Relaxed structures from a DFT study of a neutral Al atom on Si's site in clean Si(001)-2×1, strained by −3.0% in its plane

They can include metastable forms and reference structures, such as a clean host or a free molecule. Learned potentials proposed many of the starting structures, and made any amorphous part.

A slab (AlH32Si223, net moment 1 μB), relaxed in r2SCAN+rVV10 with the first 64 atoms held:
256
Lattice="14.9135 0 0 0 14.9135 0 0 0 32.5" pbc="T T F"
H 1.111 1.864 6
H 2.618 1.864 6
H 4.839 1.864 6
H 6.346 1.864 6
H 8.568 1.864 6
H 10.074 1.864 6
H 12.296 1.864 6
H 13.803 1.864 6
H 1.111 5.593 6
H 2.618 5.593 6
H 4.839 5.593 6
H 6.346 5.593 6
H 8.568 5.593 6
H 10.074 5.593 6
H 12.296 5.593 6
H 13.803 5.593 6
H 1.111 9.321 6
H 2.618 9.321 6
H 4.839 9.321 6
H 6.346 9.321 6
H 8.568 9.321 6
H 10.074 9.321 6
H 12.296 9.321 6
H 13.803 9.321 6
H 1.111 13.049 6
H 2.618 13.049 6
H 4.839 13.049 6
H 6.346 13.049 6
H 8.568 13.049 6
H 10.074 13.049 6
H 12.296 13.049 6
H 13.803 13.049 6
Si 0 1.864 6.993
Si 3.728 1.864 6.993
Si 7.457 1.864 6.993
Si 11.185 1.864 6.993
Si 0 5.593 6.993
Si 3.728 5.593 6.993
Si 7.457 5.593 6.993
Si 11.185 5.593 6.993
Si 0 9.321 6.993
Si 3.728 9.321 6.993
Si 7.457 9.321 6.993
Si 11.185 9.321 6.993
Si 0 13.049 6.993
Si 3.728 13.049 6.993
Si 7.457 13.049 6.993
Si 11.185 13.049 6.993
Si 0 0 8.38
Si 3.728 0 8.38
Si 7.457 0 8.38
Si 11.185 0 8.38
Si 0 3.728 8.38
Si 3.728 3.728 8.38
Si 7.457 3.728 8.38
Si 11.185 3.728 8.38
Si 0 7.457 8.38
Si 3.728 7.457 8.38
Si 7.457 7.457 8.38
Si 11.185 7.457 8.38
Si 0 11.185 8.38
Si 3.728 11.185 8.38
Si 7.457 11.185 8.38
Si 11.185 11.185 8.38
Si 1.864 0 9.766
Si 5.593 0 9.771
Si 9.321 -0.001 9.765
Si 13.049 0.001 9.77
Si 1.864 3.729 9.765
Si 5.593 3.729 9.771
Si 9.321 3.729 9.764
Si 13.049 3.728 9.771
Si 1.864 7.456 9.765
Si 5.593 7.456 9.77
Si 9.321 7.456 9.764
Si 13.049 7.457 9.771
Si 1.864 11.186 9.766
Si 5.593 11.185 9.771
Si 9.321 11.186 9.765
Si 13.049 11.184 9.771
Si 9.321 1.865 11.149
Si 9.321 9.321 11.149
Si 1.865 1.865 11.151
Si 5.593 1.864 11.161
Si 13.048 1.864 11.162
Si 1.864 5.592 11.151
Si 5.593 5.593 11.162
Si 9.321 5.593 11.15
Si 13.048 5.593 11.162
Si 1.864 9.321 11.15
Si 5.593 9.32 11.161
Si 13.049 9.32 11.163
Si 5.593 13.049 11.162
Si 9.321 13.049 11.153
Si 13.049 13.049 11.159
Si 1.863 13.05 11.153
Si 0.006 1.864 12.544
Si 3.724 1.866 12.545
Si 7.464 1.865 12.543
Si 11.177 1.866 12.546
Si 0.005 5.591 12.545
Si 3.722 5.594 12.545
Si 7.464 5.592 12.546
Si 11.177 5.594 12.546
Si 0.007 9.318 12.546
Si 3.722 9.319 12.544
Si 7.464 9.319 12.544
Si 11.176 9.32 12.545
Si 0.002 13.048 12.546
Si 7.463 13.049 12.547
Si 3.723 13.05 12.546
Si 11.182 13.05 12.545
Si 0.003 0 13.934
Si 3.714 0.002 13.935
Si 7.464 0.002 13.933
Si 11.169 0.002 13.935
Si 0.013 3.727 13.935
Si 3.725 3.73 13.935
Si 7.472 3.727 13.935
Si 11.174 3.73 13.936
Si 0.008 7.454 13.936
Si 3.713 7.457 13.936
Si 7.465 7.456 13.935
Si 11.167 7.457 13.937
Si 0.014 11.183 13.934
Si 3.723 11.184 13.932
Si 7.473 11.182 13.934
Si 11.18 11.184 13.932
Si 5.59 0.009 15.303
Si 9.316 0.002 15.345
Si 13.041 0.011 15.306
Si 1.87 3.726 15.341
Si 5.601 3.733 15.306
Si 9.323 3.731 15.35
Si 13.05 3.729 15.302
Si 1.86 7.451 15.348
Si 5.59 7.456 15.302
Si 13.044 7.455 15.302
Si 1.87 11.182 15.341
Si 5.598 11.181 15.302
Si 9.329 11.188 15.343
Si 13.054 11.175 15.304
Si 1.856 14.908 15.341
Si 9.315 7.457 15.35
Si 1.857 1.859 16.733
Si 5.59 1.871 16.69
Si 9.318 1.864 16.746
Si 13.04 1.875 16.697
Si 1.872 5.583 16.744
Si 5.598 5.598 16.689
Si 13.046 5.592 16.684
Si 1.865 9.32 16.739
Si 5.593 9.318 16.686
Si 9.328 9.327 16.742
Si 13.056 9.311 16.693
Si 1.872 13.044 16.739
Si 13.048 13.048 16.668
Si 5.595 13.051 16.674
Si 9.313 13.051 16.743
Si 9.312 5.594 16.753
Si 3.744 1.86 18.095
Si 7.429 1.881 18.107
Si 11.202 1.879 18.121
Si 14.883 1.875 18.103
Si 3.765 5.58 18.106
Si 7.425 5.604 18.124
Si 11.21 5.589 18.105
Si 14.884 5.581 18.094
Si 3.755 9.306 18.1
Si 7.436 9.331 18.098
Si 11.219 9.308 18.11
Si 14.894 9.305 18.113
Si 3.77 13.048 18.099
Si 14.881 13.037 18.082
Si 7.418 13.056 18.107
Si 11.216 13.055 18.087
Si 3.799 -0.001 19.489
Si 7.406 0.01 19.491
Si 3.754 3.712 19.491
Si 7.36 3.735 19.511
Si 11.184 3.747 19.523
Si 14.84 3.736 19.506
Si 0.006 7.429 19.496
Si 3.812 7.444 19.491
Si 11.259 7.444 19.51
Si 7.431 7.488 19.504
Si 3.772 11.178 19.478
Si 7.374 11.191 19.499
Si 11.226 11.192 19.473
Si 14.851 11.183 19.484
Si 11.252 14.91 19.487
Si 14.885 14.903 19.458
Si 9.331 0.035 20.769
Si 1.843 3.746 20.796
Si 9.259 3.794 20.825
Si 1.916 7.399 20.809
Si 9.348 7.462 20.812
Si 1.858 11.177 20.766
Si 9.308 11.213 20.76
Si 1.876 14.893 20.76
Si 13.088 14.907 20.945
Si 5.607 0.013 20.992
Si 5.544 3.715 20.977
Si 13.011 3.724 20.98
Si 5.623 7.448 20.961
Si 13.103 7.425 20.962
Si 5.559 11.182 20.995
Si 13.027 11.186 20.96
Si 1.848 1.849 22.106
Si 9.304 1.893 22.145
Si 1.883 9.303 22.113
Si 1.866 13.037 22.144
Si 9.329 13.07 22.132
Si 9.357 9.377 22.151
Si 1.885 5.563 22.254
Si 9.291 5.644 22.265
Si 13.093 9.303 22.348
Si 13.051 1.841 22.375
Si 5.572 1.873 22.414
Si 13.063 5.579 22.416
Si 5.551 9.298 22.379
Si 5.539 13.058 22.388
Si 13.085 13.054 22.377
Al 5.577 5.587 22.508
Si 7.53 9.224 23.625
Si 0.113 9.391 23.645
Si 3.588 1.832 23.672
Si 11.103 1.752 23.662
Si 0.08 1.935 23.664
Si 7.538 1.948 23.716
Si 11.14 5.712 23.73
Si 11.182 9.149 23.67
Si 3.615 9.232 23.709
Si 0.095 12.889 23.708
Si 7.499 12.965 23.651
Si 3.623 13.228 23.73
Si 11.136 13.215 23.657
Si 0.056 5.413 23.751
Si 7.538 5.377 23.918
Si 3.616 5.771 23.912
Si 2.725 11.23 24.431
Si 10.425 11.17 24.389
Si 0.99 14.88 24.437
Si 8.473 14.894 24.438
Si 10.251 3.723 24.479
Si 2.652 3.793 24.507
Si 8.548 7.32 24.501
Si 0.944 7.41 24.475
Si 8.156 11.093 24.853
Si 10.674 0.013 25.221
Si 3.182 0.081 25.234
Si 0.524 11.125 25.217
Si 0.442 3.642 25.262
Si 8.097 3.6 25.334
Si 10.756 7.468 25.266
Si 3.092 7.565 25.335

A slab (AlH32Si223, net moment 1 μB), relaxed in r2SCAN+rVV10 with the first 64 atoms held:
256
Lattice="14.9135 0 0 0 14.9135 0 0 0 32.5" pbc="T T F"
H 1.111 1.864 6
H 2.618 1.864 6
H 4.839 1.864 6
H 6.346 1.864 6
H 8.568 1.864 6
H 10.074 1.864 6
H 12.296 1.864 6
H 13.803 1.864 6
H 1.111 5.593 6
H 2.618 5.593 6
H 4.839 5.593 6
H 6.346 5.593 6
H 8.568 5.593 6
H 10.074 5.593 6
H 12.296 5.593 6
H 13.803 5.593 6
H 1.111 9.321 6
H 2.618 9.321 6
H 4.839 9.321 6
H 6.346 9.321 6
H 8.568 9.321 6
H 10.074 9.321 6
H 12.296 9.321 6
H 13.803 9.321 6
H 1.111 13.049 6
H 2.618 13.049 6
H 4.839 13.049 6
H 6.346 13.049 6
H 8.568 13.049 6
H 10.074 13.049 6
H 12.296 13.049 6
H 13.803 13.049 6
Si 0 1.864 6.993
Si 3.728 1.864 6.993
Si 7.457 1.864 6.993
Si 11.185 1.864 6.993
Si 0 5.593 6.993
Si 3.728 5.593 6.993
Si 7.457 5.593 6.993
Si 11.185 5.593 6.993
Si 0 9.321 6.993
Si 3.728 9.321 6.993
Si 7.457 9.321 6.993
Si 11.185 9.321 6.993
Si 0 13.049 6.993
Si 3.728 13.049 6.993
Si 7.457 13.049 6.993
Si 11.185 13.049 6.993
Si 0 0 8.38
Si 3.728 0 8.38
Si 7.457 0 8.38
Si 11.185 0 8.38
Si 0 3.728 8.38
Si 3.728 3.728 8.38
Si 7.457 3.728 8.38
Si 11.185 3.728 8.38
Si 0 7.457 8.38
Si 3.728 7.457 8.38
Si 7.457 7.457 8.38
Si 11.185 7.457 8.38
Si 0 11.185 8.38
Si 3.728 11.185 8.38
Si 7.457 11.185 8.38
Si 11.185 11.185 8.38
Si 1.865 0 9.765
Si 5.593 0 9.771
Si 9.321 -0.001 9.765
Si 13.05 0 9.767
Si 1.864 3.728 9.765
Si 5.592 3.728 9.772
Si 9.321 3.727 9.765
Si 13.049 3.728 9.772
Si 1.864 7.457 9.765
Si 5.593 7.457 9.771
Si 9.321 7.456 9.765
Si 13.05 7.457 9.771
Si 1.864 11.186 9.765
Si 5.592 11.186 9.772
Si 9.321 11.185 9.765
Si 13.049 11.186 9.772
Si 9.321 5.591 11.15
Si 1.863 9.322 11.15
Si 9.321 9.321 11.15
Si 1.864 1.864 11.151
Si 5.593 1.863 11.164
Si 9.321 1.863 11.151
Si 13.05 1.86 11.16
Si 1.864 5.593 11.15
Si 5.593 5.592 11.164
Si 13.05 5.592 11.162
Si 5.592 9.321 11.163
Si 13.049 9.321 11.161
Si 9.32 13.049 11.151
Si 1.864 13.051 11.152
Si 5.592 13.05 11.164
Si 13.048 13.053 11.16
Si 0.006 1.861 12.544
Si 3.722 1.864 12.546
Si 7.464 1.862 12.547
Si 11.18 1.858 12.543
Si 0.007 5.592 12.545
Si 3.721 5.594 12.546
Si 7.465 5.591 12.545
Si 11.179 5.592 12.544
Si 0.006 9.322 12.545
Si 3.72 9.321 12.545
Si 7.464 9.32 12.545
Si 11.178 9.32 12.544
Si 7.463 13.049 12.547
Si 0.004 13.054 12.544
Si 3.721 13.052 12.547
Si 11.179 13.053 12.544
Si 0.01 0.001 13.94
Si 3.712 0.002 13.942
Si 7.464 -0.001 13.941
Si 11.165 0 13.941
Si 0.014 3.724 13.931
Si 3.721 3.729 13.936
Si 7.474 3.726 13.937
Si 11.183 3.722 13.927
Si 0.008 7.457 13.933
Si 3.711 7.459 13.937
Si 7.467 7.455 13.935
Si 11.169 7.456 13.934
Si 0.01 11.19 13.929
Si 3.718 11.186 13.935
Si 7.472 11.184 13.937
Si 11.179 11.188 13.929
Si 5.588 0.001 15.308
Si 13.044 0.001 15.303
Si 1.865 3.725 15.342
Si 5.597 3.731 15.302
Si 9.335 3.717 15.339
Si 13.054 3.729 15.301
Si 1.857 7.459 15.349
Si 5.589 7.457 15.299
Si 9.319 7.453 15.348
Si 13.045 7.457 15.3
Si 1.861 11.195 15.339
Si 5.594 11.18 15.301
Si 9.331 11.188 15.341
Si 13.051 11.183 15.301
Si 1.861 0.004 15.359
Si 9.312 14.91 15.359
Si 5.593 1.869 16.691
Si 13.047 1.867 16.683
Si 1.861 5.586 16.739
Si 5.594 5.595 16.687
Si 9.333 5.577 16.733
Si 13.053 5.594 16.682
Si 1.853 9.336 16.735
Si 5.591 9.318 16.689
Si 9.326 9.327 16.737
Si 13.046 9.319 16.684
Si 5.589 13.044 16.686
Si 13.047 13.047 16.679
Si 1.868 1.871 16.758
Si 9.316 1.865 16.757
Si 1.866 13.049 16.755
Si 9.314 13.042 16.756
Si 3.767 1.873 18.119
Si 7.418 1.871 18.121
Si 11.217 1.862 18.109
Si 14.877 1.877 18.106
Si 3.751 5.602 18.093
Si 7.444 5.586 18.084
Si 11.223 5.595 18.104
Si 14.883 5.599 18.107
Si 3.742 9.318 18.089
Si 7.438 9.312 18.093
Si 11.216 9.309 18.109
Si 14.877 9.324 18.107
Si 3.765 13.046 18.116
Si 7.413 13.033 18.115
Si 11.218 13.044 18.104
Si 14.876 13.047 18.104
Si 3.806 0.001 19.51
Si 14.878 0.004 19.48
Si 3.769 3.749 19.505
Si 7.375 3.744 19.514
Si 11.216 3.732 19.493
Si 14.837 3.739 19.501
Si 7.456 7.445 19.461
Si 11.272 7.45 19.512
Si 3.785 7.465 19.476
Si 14.88 7.461 19.502
Si 3.763 11.171 19.501
Si 7.371 11.163 19.511
Si 11.213 11.178 19.491
Si 14.833 11.186 19.5
Si 7.413 14.906 19.498
Si 11.256 14.908 19.494
Si 1.878 0.006 20.773
Si 1.845 3.742 20.78
Si 9.299 3.735 20.784
Si 9.347 7.439 20.772
Si 1.888 7.465 20.773
Si 1.84 11.183 20.78
Si 9.295 11.17 20.78
Si 9.335 14.9 20.775
Si 13.079 0.002 20.973
Si 13.017 3.733 20.987
Si 5.562 3.752 21.015
Al 5.636 7.447 21.024
Si 13.086 7.457 20.99
Si 5.557 11.153 21.01
Si 13.013 11.184 20.987
Si 5.62 14.909 21.005
Si 1.86 1.872 22.139
Si 9.319 1.858 22.13
Si 9.309 9.304 22.146
Si 9.316 13.036 22.15
Si 1.859 13.053 22.139
Si 1.882 5.604 22.157
Si 9.313 5.589 22.176
Si 1.872 9.323 22.159
Si 5.591 1.87 22.435
Si 13.049 1.861 22.398
Si 13.052 5.595 22.417
Si 13.05 9.321 22.412
Si 5.588 13.034 22.437
Si 13.046 13.057 22.401
Si 5.609 5.546 22.557
Si 5.587 9.359 22.552
Si 3.62 1.76 23.709
Si 11.094 1.754 23.678
Si 0.083 1.981 23.695
Si 7.564 1.966 23.706
Si 0.095 5.474 23.704
Si 11.107 5.726 23.722
Si 11.092 9.211 23.695
Si 0.087 9.444 23.708
Si 0.082 12.938 23.695
Si 7.55 12.893 23.724
Si 3.617 13.158 23.709
Si 11.099 13.184 23.699
Si 7.575 5.417 23.791
Si 3.624 5.693 23.765
Si 3.613 9.229 23.77
Si 7.575 9.423 23.753
Si 0.992 0.002 24.448
Si 8.467 14.886 24.435
Si 2.677 3.721 24.492
Si 10.224 3.734 24.469
Si 8.479 7.425 24.492
Si 0.975 7.459 24.475
Si 2.666 11.201 24.493
Si 10.22 11.201 24.464
Si 3.189 0.002 25.243
Si 10.66 0.016 25.232
Si 0.475 3.719 25.251
Si 8.049 3.664 25.302
Si 3.163 7.458 25.282
Si 10.683 7.474 25.254
Si 0.464 11.201 25.254
Si 8.038 11.176 25.285

A slab (AlH32Si223, net moment 1 μB), relaxed in r2SCAN+rVV10 with the first 64 atoms held:
256
Lattice="14.9135 0 0 0 14.9135 0 0 0 32.5" pbc="T T F"
H 1.111 1.864 6
H 2.618 1.864 6
H 4.839 1.864 6
H 6.346 1.864 6
H 8.568 1.864 6
H 10.074 1.864 6
H 12.296 1.864 6
H 13.803 1.864 6
H 1.111 5.593 6
H 2.618 5.593 6
H 4.839 5.593 6
H 6.346 5.593 6
H 8.568 5.593 6
H 10.074 5.593 6
H 12.296 5.593 6
H 13.803 5.593 6
H 1.111 9.321 6
H 2.618 9.321 6
H 4.839 9.321 6
H 6.346 9.321 6
H 8.568 9.321 6
H 10.074 9.321 6
H 12.296 9.321 6
H 13.803 9.321 6
H 1.111 13.049 6
H 2.618 13.049 6
H 4.839 13.049 6
H 6.346 13.049 6
H 8.568 13.049 6
H 10.074 13.049 6
H 12.296 13.049 6
H 13.803 13.049 6
Si 0 1.864 6.993
Si 3.728 1.864 6.993
Si 7.457 1.864 6.993
Si 11.185 1.864 6.993
Si 0 5.593 6.993
Si 3.728 5.593 6.993
Si 7.457 5.593 6.993
Si 11.185 5.593 6.993
Si 0 9.321 6.993
Si 3.728 9.321 6.993
Si 7.457 9.321 6.993
Si 11.185 9.321 6.993
Si 0 13.049 6.993
Si 3.728 13.049 6.993
Si 7.457 13.049 6.993
Si 11.185 13.049 6.993
Si 0 0 8.38
Si 3.728 0 8.38
Si 7.457 0 8.38
Si 11.185 0 8.38
Si 0 3.728 8.38
Si 3.728 3.728 8.38
Si 7.457 3.728 8.38
Si 11.185 3.728 8.38
Si 0 7.457 8.38
Si 3.728 7.457 8.38
Si 7.457 7.457 8.38
Si 11.185 7.457 8.38
Si 0 11.185 8.38
Si 3.728 11.185 8.38
Si 7.457 11.185 8.38
Si 11.185 11.185 8.38
Si 5.593 0 9.772
Si 9.321 -0.001 9.765
Si 1.864 3.728 9.764
Si 5.592 3.729 9.772
Si 9.321 3.727 9.765
Si 13.05 3.727 9.771
Si 1.864 7.458 9.764
Si 5.593 7.458 9.772
Si 9.321 7.456 9.765
Si 13.05 7.456 9.772
Si 1.862 11.19 9.762
Si 5.593 11.186 9.772
Si 9.32 11.185 9.765
Si 13.05 11.187 9.771
Si 1.863 14.911 9.763
Si 13.051 14.908 9.77
Si 1.861 1.861 11.145
Si 1.863 5.593 11.148
Si 1.856 9.328 11.142
Si 5.593 1.864 11.165
Si 9.322 1.862 11.151
Si 13.057 1.858 11.157
Si 5.592 5.593 11.164
Si 9.321 5.591 11.151
Si 13.052 5.591 11.162
Si 5.591 9.323 11.165
Si 9.32 9.321 11.152
Si 13.053 9.324 11.16
Si 9.32 13.049 11.154
Si 13.048 13.048 11.168
Si 1.864 13.051 11.153
Si 5.592 13.05 11.168
Si 0.01 1.863 12.548
Si 3.715 1.86 12.538
Si 7.466 1.868 12.548
Si 11.188 1.852 12.534
Si 0.009 5.591 12.548
Si 3.717 5.596 12.544
Si 7.464 5.592 12.546
Si 11.181 5.59 12.544
Si 0.007 9.319 12.549
Si 3.709 9.334 12.534
Si 7.463 9.318 12.549
Si 11.183 9.325 12.538
Si 0.008 13.048 12.55
Si 7.464 13.049 12.552
Si 11.175 13.046 12.553
Si 3.72 13.053 12.552
Si 3.71 0.005 13.942
Si 7.465 0.003 13.943
Si 11.166 -0.001 13.942
Si 0.024 3.727 13.94
Si 3.714 3.722 13.923
Si 7.477 3.731 13.944
Si 11.19 3.713 13.918
Si 0.009 7.454 13.939
Si 3.694 7.474 13.917
Si 7.463 7.454 13.943
Si 11.173 7.463 13.924
Si 0.016 11.183 13.94
Si 3.717 11.187 13.94
Si 7.471 11.182 13.944
Si 11.172 11.18 13.942
Si 0.01 14.912 13.939
Si 5.587 0.012 15.308
Si 5.583 3.738 15.286
Si 9.352 3.725 15.331
Si 13.058 3.726 15.299
Si 9.33 7.447 15.338
Si 13.043 7.448 15.302
Si 5.561 7.464 15.276
Si 5.594 11.186 15.308
Si 13.052 11.18 15.305
Si 13.045 14.91 15.305
Si 1.858 0.001 15.359
Si 9.313 0.002 15.36
Si 1.875 3.732 15.357
Si 1.858 7.453 15.357
Si 1.868 11.185 15.358
Si 9.321 11.174 15.361
Si 5.554 5.609 16.642
Si 5.592 1.884 16.687
Si 13.051 1.863 16.681
Si 9.368 5.582 16.721
Si 13.066 5.586 16.688
Si 5.587 9.314 16.685
Si 13.048 9.313 16.681
Si 13.048 13.045 16.686
Si 5.589 13.056 16.687
Si 1.866 1.867 16.757
Si 9.319 1.875 16.759
Si 1.865 5.592 16.767
Si 1.863 9.318 16.756
Si 9.314 9.301 16.76
Si 1.862 13.049 16.759
Si 9.317 13.046 16.761
Si 3.765 1.87 18.114
Si 7.418 1.886 18.114
Si 11.223 1.859 18.107
Si 14.877 1.866 18.109
Si 3.768 5.599 18.105
Al 7.425 5.588 18.108
Si 11.238 5.582 18.097
Si 14.883 5.584 18.116
Si 3.762 9.316 18.115
Si 7.413 9.307 18.115
Si 11.219 9.305 18.106
Si 14.875 9.316 18.11
Si 11.219 13.044 18.113
Si 14.875 13.043 18.115
Si 3.763 13.055 18.116
Si 7.416 13.051 18.113
Si 3.806 0.007 19.508
Si 7.418 0.011 19.504
Si 14.878 0 19.496
Si 3.768 3.736 19.502
Si 11.214 3.723 19.499
Si 14.832 3.722 19.512
Si 11.261 7.442 19.501
Si 3.812 7.456 19.512
Si 14.879 7.452 19.499
Si 3.758 11.185 19.498
Si 7.366 11.179 19.509
Si 11.216 11.171 19.492
Si 14.83 11.176 19.506
Si 11.265 14.912 19.502
Si 7.365 3.69 19.596
Si 7.406 7.501 19.588
Si 1.883 0.006 20.782
Si 9.343 0.01 20.776
Si 1.845 3.728 20.782
Si 9.306 3.698 20.806
Si 1.887 7.461 20.784
Si 9.356 7.46 20.802
Si 1.838 11.184 20.783
Si 9.294 11.165 20.772
Si 5.619 0.009 21.005
Si 5.54 3.711 21.038
Si 13.01 3.715 21
Si 13.077 7.446 20.994
Si 5.604 7.48 21.041
Si 5.55 11.181 21.004
Si 13.01 11.171 20.995
Si 13.08 14.908 20.994
Si 9.313 13.044 22.123
Si 1.856 13.052 22.146
Si 9.341 1.847 22.197
Si 1.867 1.867 22.158
Si 1.863 5.594 22.151
Si 9.321 5.583 22.158
Si 1.865 9.323 22.158
Si 9.333 9.326 22.187
Si 13.045 1.852 22.431
Si 5.582 5.593 22.446
Si 13.046 5.581 22.42
Si 13.046 9.308 22.424
Si 13.043 13.04 22.41
Si 5.581 13.051 22.427
Si 5.575 1.853 22.467
Si 5.568 9.337 22.467
Si 3.619 1.727 23.747
Si 0.09 1.979 23.713
Si 7.544 1.985 23.741
Si 0.088 5.47 23.708
Si 7.55 5.477 23.716
Si 3.622 5.703 23.727
Si 11.091 5.674 23.712
Si 3.616 9.207 23.75
Si 0.088 9.438 23.713
Si 7.543 9.445 23.732
Si 0.081 12.929 23.702
Si 7.554 12.937 23.689
Si 11.077 13.132 23.68
Si 3.619 13.16 23.714
Si 11.112 1.703 23.757
Si 11.114 9.17 23.753
Si 8.459 0.001 24.46
Si 2.717 3.718 24.472
Si 10.201 3.69 24.475
Si 0.981 7.453 24.463
Si 8.453 7.46 24.464
Si 10.198 11.149 24.459
Si 2.701 11.186 24.475
Si 0.98 14.907 24.464
Si 7.995 11.204 25.249
Si 0.516 3.727 25.25
Si 7.999 3.737 25.263
Si 3.174 7.445 25.267
Si 10.651 7.414 25.259
Si 0.5 11.19 25.252
Si 10.656 14.849 25.261
Si 3.172 14.89 25.271
